Calculated properties

PBE (216 sites) gives 3C-SiC:NV⁻ with one back Ge at an applied strain of (−1.4, +0.6, −1)% a D of 1029 MHz, a non-axial zero-field splitting parameter E of 51.6 MHz, an a_iso(¹³C) at C1 of 69.4 MHz and a ¹³C anisotropic hyperfine parameter b (C1 site) of 22.6 MHz.
PBE (216 sites) gives NV⁻ in diamond with cap Ge and back Si at (−1.4, +0.4, +1)% strain a D of 1845 MHz.